DFT results

vacancy on an O site near the interface of SiO2 with polar-face 4H-SiC (structure model 3), 2.3 Å inside the a-SiO2 layer, measured from interface 2 with the C-face (000-1) of 4H-SiC, site bonded to 2 Si atoms by DFT-HSE06 (remark: one site in one model; one charge is only metastable; this method missed its lab check) -> Fermi level above the amorphous SiO2 VBM at which charge states +1 and 0 have equal formation energy 1.87 eV, EC − Et (+1/0, a-SiO2) 5.61 eV
hafnon (HfSiO4), Co_Hf, M_tot = 4 μ_B at q = -1, M_tot = 3 μ_B at q = -2 by DFT-HSE06 (remark: a real capture probably passes through an excited state; from an extrapolated curve; such barriers missed their lab check, and real ones can be far lower) -> ΔEb for hole capture, q = -2 (classical, from potential energy curves along the configuration coordinate) 0.77 eV
amorphous InGaZnO_x (In/Ga/Zn molar ratio 2/3/1), O atom (of a hydroxyl; neighbours Ga at 1.87 Å (which has 4 O), Ga at 2.26 Å (5 O), In at 2.32 Å (6 O); H at 0.993 Å; 0.99 Å from the defect) at interstitial H (charge +1; as a hydroxyl; nearest metals Zn at 2.3 Å, Zn at 2.4 Å, Ga at 2.4 Å, Ga at 2.5 Å and In at 3.0 Å) by DFT-r2SCAN (remark: such values missed their lab check; a learned potential made the glass) -> ¹⁷O quadrupolar coupling constant C_Q -4.36 MHz, quadrupolar asymmetry parameter ηQ 0.68
InGaAs2, recoiling Ga atom, CuAu-ordered zinc blende structure, bonded to 4 As, 144-atom cell at 0 K, kicked about 3° off [100], 51° from pointing at a bonded neighbour, on a line that passes 1.9 Å from the As atom 4.5 Å ahead by r2SCAN molecular dynamics (remark: not checked against measurements) -> minimum recoil energy to leave any persistent lattice defect 16.4 eV, threshold displacement energy for Frenkel pair formation (not necessarily involving the struck atom) 16.4 eV
a-In-Ga-O (cation ratio In:Ga = 1:5), Ga atom (bonded to 4 O; 3.53 Å from the defect) at an O vacancy holding one H (charge +1; as H on metal; the missing O was bonded to 3 Ga; nearest metals Ga at 1.5 Å, Ga at 1.9 Å, Ga at 3.4 Å, Ga at 3.6 Å and Ga at 3.6 Å) by LAK on r2SCAN geometries (remark: such values missed their lab check; a learned potential made the glass; includes a lasting rearrangement of the glass) -> quadrupole interaction constant C_Q of the ⁷¹Ga nucleus -23.3 MHz
amorphous Hf0.5Zr0.5O2 on amorphous SiO2, Zr atom (bonded to 5 O at 1.94 to 2.16 Å; 2.0 Å from the defect's centre; 1.3 Å into the amorphous Hf0.5Zr0.5O2 from the interface) at an O vacancy (charge +2; 0.3 Å into the amorphous Hf0.5Zr0.5O2 from the interface) in a stack by HSE06 ΔSCF (remark: atoms' shifts narrowly missed their lab check; one small model of the interface; includes a wider rearrangement of the stack; atoms move off their sites) -> Zr 3d CLS vs. mean BE inside defect-free a-Hf0.5Zr0.5O2 0.95 eV
HfC (Fm-3m), cleavage on the (111) plane, cut between atomic planes 1.34 Å apart, with Hf outermost on one side and C on the other by RPBE on rescaled r2SCAN geometries (remark: not checked against measurements; may be of another magnetic state; may depend on the slab's thickness) -> relaxed W_sep (1×1 cell, total for the two surfaces) 9.29 J/m2
monoclinic HfO2 (P21/c), Nb on Hf's site next to Si on Hf's site, charge -1, spin 1, about C1 symmetry, nucleus: Hf with 7 O at 2.04 to 2.27 Å, 3.3 Å from the atom with the most spin by PBEsol on HSE06 geometries (remark: hardly checked against measurements for such a metal; the isotropic part lacks core polarization) -> isotropic hyperfine coupling constant of ¹⁷⁷Hf 4.32 MHz, axial part (A∥ − A_iso)/2 of the ¹⁷⁷Hf hyperfine tensor -0.18 MHz
breakdown of Mo(CH2CHCH2)4* into Mo(CH2CHCH2)3* and CH2CHCH2* on an Mo(110) surface carrying a preadsorbed H layer of 11.4 atoms per nm², 1.75 nm² surface supercell by rev-vdW-DF2 (remark: this method missed its lab check on clean surfaces' barriers) -> activation barrier relative to the adsorbed reactant 1.13 eV, transition-state energy relative to that on the clean surface, both referenced to the gas phase 1.34 eV
α-Al2O3 (R-3c), Ga on Al's site next to Ga on Al's site, charge 0, atom: O with 2 Al at 1.85 Å and 2 Ga at 2.05 Å, 2.0 Å from the defect by HSE06 ΔSCF on r2SCAN geometries (remark: such values missed their lab check) -> ΔBE(O 1s) vs. defect-free bulk -0.26 eV
perovskite BaTiO3 with 1 Mg for Ti and 1 O vacancy in 8 formula units, lowest arrangement found, stress-free, space group Cm, pseudocubic axes a ≤ b ≤ c by PBEsol on r2SCAN+rVV10 geometries (remark: not checked against measurements) -> average a-axis dynamical effective charge of magnesium 2.89 e, mean Born effective charge Z*bb of Mg 2.89 e, Born effective charge along c averaged over all Mg ions 1.95 e, average a-axis dynamical effective charge of oxygen -2.95 e, mean Born effective charge Z*bb of O -2.95 e, Born effective charge along c averaged over all O ions -2.74 e
the gas-phase protolysis Pt(MeCp)(CH3)2(NH2) + NH3 → Pt(MeCp)(CH3)(NH2)2 + CH4 by r2SCAN-D4//ωB97X-D3(BJ) (remark: the same calculation in ωB97M-V missed its lab check on activation energies) -> activation enthalpy ΔH‡ at 298 K for the singlet pathway from isolated reactants 152.1 kJ mol⁻¹